Simulation summary

formula & symmetry & system & theory & remark & static k value \\
\hline
SrPb3S4 & R-3m & - & DFT (PBEsol) & doubtful & 59.8 \\
GeSiO$_{4}$ & Cc, #9 & - & r2SCAN meta-GGA & - & 4.4 \\
wolframite InTaO4 & P2/c & - & r2SCAN meta-GGA & - & 17.0 \\
GaAlP$_{2}$ & C2/m, #12 & at 1 GPa & r2SCAN meta-GGA & doubtful & 11.4 \\
RbAgAu$_{2}$Se$_{2}$ & C2/m, #12 & at the lattice parameters of CsAgAu$_{2}$Se$_{2}$ & DFT (PBEsol) & - & 10.6 \\
LiCaCoH6 & F-43m & - & DFT (PBEsol) & - & 11.4 \\
Rb2BiSbO4 & C2 & +3% uniaxial strain along [100], other dimensions held & DFT (PBEsol) & - & 12.0 \\
CaAl$_{2}$O$_{4}$ & P2$_{1}$/m, #11 & [100] axis strained uniaxially by +2.4% & DFT (PBEsol) & - & 11.0 \\